Calculated properties

With r2SCAN+rVV10 on rev-vdW-DF2 geometries, we obtain for an ordered monolayer of the thiol C8H18S (R-SH → RS* + H*, R = octyl, H* on a surface anion) on bare hexagonal La2O3(0001) (remark: this kind of calculation missed its lab check; at one density or more, includes a rearrangement of the surface) a packing density with the lowest energy per molecule among 2.99, 3.74 and 4.99 of 3.74 molecules/nm². With r2SCAN+rVV10 on rev-vdW-DF2 geometries, we obtain for an ordered monolayer of the carboxylic acid C7HF5O2 (R-COOH → RCOO* + ½ H2, R = pentafluorophenyl) on pristine Rh(111) (remark: this kind of calculation missed its lab check) a packing density with the lowest energy per molecule among 2.68, 3.22 and 4.02 of 4.02 molecules/nm². Calculations on an ordered monolayer of the alkyne C10H18 (C-H* + R-C≡CH → C-CH=CHR*, R = octyl) on diamond(111) with each outermost C atom bearing one H with rev-vdW-DF2 (remark: this kind of calculation missed its lab check) yield a packing density with the lowest energy per molecule among 3.65, 4.56 and 5.21 of 4.56 molecules/nm². With BEEF-vdW on rev-vdW-DF2 geometries, we obtain for an ordered monolayer of the phosphonic acid C4H11O3P (R-PO(OH)2 → RPO3H* + ½ H2, R = butyl) on bare CoSi2(111), ending in a Si-Co-Si trilayer (remark: this kind of calculation missed its lab check; at one density or more, a packing that reacted further is lower, so the layer may not last; at one density or more, a proton has passed between the heads, so the equation gives their average form; at one density or more, includes a rearrangement of the surface) a surface density that minimises the energy per molecule, of the two values 3.28 and 4.1 of 4.10 molecules/nm². With BEEF-vdW on rev-vdW-DF2 geometries, we obtain for an ordered monolayer of the phosphonic acid C18H39O3P (R-PO(OH)2 → RPO3H* + H*, R = octadecyl, H* on a surface anion) on unpassivated (110) face of rutile-structured GeO2 (remark: this kind of calculation missed its lab check; sensitive to the slab's thickness; at one density or more, not every molecule is bonded to the surface; at one density or more, protons moved, so the layer isn't quite the equation's product) a packing density with the lowest energy per molecule among 2.8, 3.74 and 4.2 of 2.80 molecules/nm². With BEEF-vdW on rev-vdW-DF2 geometries, we obtain for an ordered monolayer of the phosphonic acid C12H11O3P (R-PO(OH)2 → RPO3H* + H*, R = biphenyl-4-yl, H* on a surface anion) on unpassivated (110) face of rutile-structured TiO2 (remark: this kind of calculation missed its lab check; sensitive to the slab's thickness; at one density or more, not every molecule is bonded to the surface; at one density or more, protons moved, so the layer isn't quite the equation's product) a packing density with the lowest energy per molecule among 2.61, 3.49 and 5.23 of 2.61 molecules/nm². With r2SCAN+rVV10 on rev-vdW-DF2 geometries, we obtain for an ordered monolayer of the phosphonic acid C12H27O3P (R-PO(OH)2 → RPO3H* + H*, R = dodecyl, H* on a surface anion) on bare monoclinic ZrO2(001) (remark: this kind of calculation missed its lab check; at one density or more, includes a rearrangement of the surface; at one density or more, protons moved, so the layer isn't quite the equation's product) a surface density that minimises the energy per molecule, of the two values 2.48 and 3.73 of 2.48 molecules/nm². With BEEF-vdW on rev-vdW-DF2 geometries, we obtain for an ordered monolayer of the carboxylic acid C13H23F3O2 (R-COOH → RCOO* + H*, R = 12,12,12-trifluorododecyl, H* on a surface anion) on bare wurtzite ZnO(10-10) (remark: this kind of calculation missed its lab check) a packing density with the lowest energy per molecule among 2.39, 2.98 and 3.98 of 2.98 molecules/nm². With r2SCAN+rVV10 on rev-vdW-DF2 geometries, we obtain for an ordered monolayer of the phosphonic acid C6H2F5O3P (R-PO(OH)2 → RPO3H* + ½ H2, R = pentafluorophenyl) on pristine Al(111) (remark: this kind of calculation missed its lab check) a packing density with the lowest energy per molecule among 2.9, 3.63 and 4.15 of 4.15 molecules/nm². Calculations on an ordered monolayer of the phosphonic acid C6H7O3P (R-PO(OH)2 → RPO3* + H2, R = phenyl) on bare (110)-oriented RuAl surface with optB88-vdW on rev-vdW-DF2 geometries (remark: this kind of calculation missed its lab check; r2SCAN+rVV10's magnetism here may be an artefact; at one density or more, the molecules pull a cation off the surface, and may etch it) yield a surface density that minimises the energy per molecule, of the two values 3.19 and 3.99 of 3.19 molecules/nm². With BEEF-vdW on rev-vdW-DF2 geometries, we obtain for an ordered monolayer of the sulfonic acid C12H26O3S (R-SO3H → RSO3* + H*, R = dodecyl, H* on a surface anion) on bare (10-10)-oriented GaN surface (remark: this kind of calculation missed its lab check) a packing density with the lowest energy per molecule among 2.43, 3.04 and 4.06 of 3.04 molecules/nm². With r2SCAN+rVV10 on rev-vdW-DF2 geometries, we obtain for an ordered monolayer of the carboxylic acid C12H24O2 (R-COOH → RCOO* + ½ H2, R = undecyl) on pristine Ir(111) (remark: this kind of calculation missed its lab check) a packing density with the lowest energy per molecule among 3.93, 4.49 and 5.24 of 4.49 molecules/nm². With rev-vdW-DF2, we obtain for an ordered monolayer of the thiol C6HF5S (R-SH → RS* + H*, R = pentafluorophenyl, H* on a surface anion) on bare (10-10)-oriented AlN surface (remark: this kind of calculation missed its lab check) a packing density with the lowest energy per molecule among 2.59, 3.24 and 4.32 of 2.59 molecules/nm². With rev-vdW-DF2, we obtain for an ordered monolayer of the alkene C14H28 (Ge-H* + R-CH=CH2 → Ge-CH2CH2R*, R = dodecyl) on hydrogen-terminated germanium (111) surface with a single hydrogen atom on every outermost germanium atom (remark: this kind of calculation missed its lab check) a surface density that minimises the energy per molecule, of the two values 3.61 and 4.81 of 4.81 molecules/nm². With optB88-vdW on rev-vdW-DF2 geometries, we obtain for an ordered monolayer of the amine C10H6F17N (R-NH2 → RNH2*, R = 1H,1H,2H,2H-perfluorodecyl) on bare (100)-oriented TiN surface (remark: this kind of calculation missed its lab check) a packing density with the lowest energy per molecule among 2.8, 3.2 and 3.74 of 3.20 molecules/nm². Calculations on an ordered monolayer of the thiol C10H5F17S (R-SH → RS* + ½ H2, R = 1H,1H,2H,2H-perfluorodecyl) on pristine tetragonal W2N (001), isostructural with β-Mo2N with r2SCAN+rVV10 on rev-vdW-DF2 geometries (remark: this kind of calculation missed its lab check) yield a packing density with the lowest energy per molecule among 2.18, 2.73 and 3.64 of 2.73 molecules/nm².